Simulation summary

P63/mmc PtSb(10-10) on I4/mcm CuAl2(110) / r2SCAN+rVV10 / ideal work of separation 1.75 J m-2 / closest atomic contact across the interface 2.44 Å / V_CPD 0.121 eV
Ru(0001) [P63/mmc]/FePt(101) [P4/mmm] stack / r2SCAN+rVV10 / ideal work of separation 4.90 J m-2 / closest atomic contact across the interface 2.65 Å / V_CPD 0.342 eV